crystal, symmetry, system, measured, functional, computed band-gap energy [eV]
Se, Pm-3m, "(111) surface, 12.9 Å film", "bulk Se (hexagonal, P3121): band gap = 1.74 eV (300 K)", HSE06, 0.00
ScBN2(11-20) surface, "P3m1, no. 156", film thickness 4.6 Å, -, HLE17, 1.55
SrNiF6, R-3m, -, -, HISS, 4.95
strontium bismuth oxide (SrBiO3), "R-3, no. 148", "(11-20) facet, film thickness 6.1 Å", -, r2SCAN+D3(BJ)-ATM, 1.33
intermetallic In2CuAu3Sn3(11-20) surface, "P3m1, no. 156", film thickness 4.6 Å, -, HSE06, 0.00
scandium zirconium phosphide (ScZrP2), "R-3m, no. 166", "(11-20) facet, film thickness 7.4 Å", -, r2SCAN, 0.00
BaO, F-43m, -, "BaO (rocksalt, Fm-3m): band gap = 4.0 eV", HSE06, 3.61
intermetallic Sc5RuPd4(110) surface, "P4/mmm, no. 123", film thickness 4.6 Å, -, r2SCAN+SOC, 0.00
WInO4, P21/c, "(010) surface, 7.2 Å film", -, r2SCAN, 0.00
intermetallic MnGaSn, -, "(001) film, ≈12 Å thick, Sn → In substitution at the outermost Sn sites", -, TASK, 0.00
intermetallic YHfPt4Ga2(11-20) surface, "P-6m2, no. 187", film thickness 8.6 Å, -, HSE06, 0.00
zirconium copper telluride (Zr6CuTe2), "P-62m, no. 189", -, -, r2SCAN+SOC, 0.00